DFT results

An O atom (neighbours Zn at 1.95 Å (which has 4 O), Zn at 2.00 Å (4 O), Zn at 2.01 Å (4 O), Zn at 2.02 Å (4 O)) in amorphous Ga-Zn-O with Ga:Zn = 1:5 (defect-free, quenched sample 3, 1 eV broadening, energy scale calibrated to ZnO's measured peak) was studied in r²SCAN with a full core hole (remark: not checked against measurements; a learned potential made the glass), where its absolute height of the 1st of 4 peaks in the oxygen K-edge absorption spectrum equals 1.08 Mb, its O K-edge XAS peak cross-section (peak 2 of 4) equals 0.94 Mb, its O K-edge XANES peak cross-section (peak 3 of 4) equals 0.49 Mb and its O K-edge absorption cross section at the 4th of 4 peaks equals 0.46 Mb.
HF2⁻-mediated Si–N bond breaking in the SiF3-N(SiH3)2 cluster model of silicon nitride in water (no further explicit waters, etchant at 1 mol/L, associative path) was studied in ωB97M-V/SMD//B3LYP-D4 (remark: this method missed its lab check; the change with temperature is unreliable; with so few waters the barrier may be far off; ωB97M-V's Si-N barriers are far below those from measured etch rates), where its maximum Gibbs energy rise from the reactants or any minimum to a later transition state at 80 °C equals 53.3 kJ/mol and its log10 of the pseudo-first-order Eyring rate constant per bond in s⁻¹ at 80 °C and 1 mol/L etchant equals 5.0.
Within PBE0-D3(BJ)//ωB97X-D3(BJ), the gas-phase protolysis Ni(CH2CHCH2)2 + CH3C(O)OH → Ni(CH2CHCH2)(CH3C(O)O) + CH3CHCH2 (remark: the same calculation in ωB97M-V missed its lab check on activation energies) is found to have a H(TS) − H(separated reactants) at 298 K on the singlet (S = 0) surface of 31.4 kJ/mol.
A surface Zn atom (bonded to 3 O, and to N of the adsorbate; level with the adsorbate-free surface's top heavy atom; one of 2 alike) beside the adsorbed product of the step ZrCp(NMe2)3 → Zr(C5H5)(NMe2)2* + NMe2* on pristine (10-10)-oriented slab of wurtzite-phase ZnO (coverage 0.75 per nm²) was studied in HSE06 ΔSCF on r²SCAN+rVV10 geometries (remark: its lab check passed, but had no case like this; the product may have lower forms), where its Zn 2p3/2 BE shift from the substrate signal equals 0.64 eV.
an extra Rh atom in amorphous GeS2 (charge +2, Fermi level at mid-gap, mean over cells' lowest sites) was studied in PBEsol on r²SCAN geometries (remark: not checked against measurements; a learned potential made the glass; the guest binds to a flaw of the glass in some cells; an electronic state is unsure; charge or spin leaves the guest in some cells; the glass settled further in some cells), where its E_sol vs. bulk Rh equals 1.25 eV and its dissolution energy with respect to a free Rh atom equals -5.42 eV.
Within PBEsol, wz-GaN:Sr,Hf with 12.5% Sr and 12.5% Hf as percentages of all cation sites (stress-free, one quasi-random Ga36Sr6Hf6N48 cell, lowest unconstrained path found for polarization reversal in 48 formula units) (remark: not checked against measurements) is found to have a ferroelectric switching barrier of 63.8 meV per formula unit.
Within PBEsol, the band of the O-C stretch of CH3 bonded to O (the 2nd highest in wavenumber of 3 such; one mode per cell) at the reacting site before the step O-H* + O-Hf(OMe)3* → (O)2Hf(OMe)2* + MeOH (earlier: Hf(OMe)4 monomer binds at O-H and loses OMe as MeOH) on amorphous SiO2 surface with 4.1 OH groups per nm² (1.5 nm² cell) (remark: not checked against measurements; one small patch, and a learned potential made the glass) is found to have an integrated IR absorption intensity per cell, polarised along the surface normal of 45 km/mol.
Within LAK on r²SCAN geometries, an O atom (bonded to 1 Ga and 2 Zn; to 1 Ga and 3 Zn without the defect; 1.94 Å from the defect) at interstitial H (charge +1; as a hydroxyl; nearest metals Ga at 2.4 Å, Zn at 2.6 Å, Zn at 2.6 Å, Ga at 2.8 Å and Zn at 3.1 Å) in non-crystalline In–Ga–Zn oxide with [In]:[Ga]:[Zn] = 1:3:6 (remark: such values missed their lab check; a learned potential made the glass) is found to have a ¹⁷O quadrupole coupling constant (C_Q) of 4.46 MHz.